{"compound": "gas-phase ion-pair formation e⁻ + Ru(allyl)(CO) → Ru(CO)⁺ + allyl⁻ + e⁻", "method": "CCSD(T)//ωB97X-D3(BJ)", "remark": "not checked against measurements; some of this molecule's thresholds have a large triples correction", "thermochemical onset at 0 K [eV]": 10.07}
{"compound": "amorphous In-Ga-Zn-O (In:Ga:Zn = 3:1:2)", "system": "O atom (bonded to 2 In and 2 Zn; 3.01 Å from the defect) at an O vacancy holding one H (charge -1; as H on metal; the missing O was bonded to 2 In, 1 Ga and 1 Zn; nearest metals Ga at 1.9 Å, Zn at 1.9 Å, In at 2.1 Å, In at 2.3 Å and In at 3.7 Å)", "method": "HSE06 on r²SCAN geometries", "remark": "such values missed their lab check; a learned potential made the glass; metals trap two of the electrons, and in HSE06 such forms are almost never as stable as charge +1", "¹⁷O quadrupole coupling C_Q (eQV_zz/h) [MHz]": 2.34}
{"compound": "Pb", "space_group": "Fm-3m", "system": "slip by 1/6[11-2] on (111)", "method": "RPBE on r²SCAN geometries", "remark": "not checked against measurements", "unstable SFE with out-of-plane relaxation only [mJ/m²]": 52.2, "generalized stacking fault energy (GSFE) at the end of the slip path, relaxed only normal to the fault plane [mJ/m²]": 43.6}
{"compound": "amorphous SiO2 with 4.1 OH/nm²", "system": "reaction O-H* + InCp → O-In* + CpH (InCp = (cyclopentadienyl)indium), 1.45 nm² periodic slab, gas held at 10 Pa", "method": "transition-state theory on HSE06-D3(BJ)//r²SCAN+rVV10", "remark": "r2SCAN+rVV10 missed its lab check on sticking probabilities; one patch of a glass that a learned potential made; the adsorbed and transition states count from slightly different forms of the surface; the slab has a lower form", "Arrhenius activation energy of the surface reaction starting from the adsorbed state at 250 °C [eV]": 0.75, "decadic logarithm of the rate coefficient in s⁻¹ for reaction out of the adsorbed state at 250 °C": 5.7}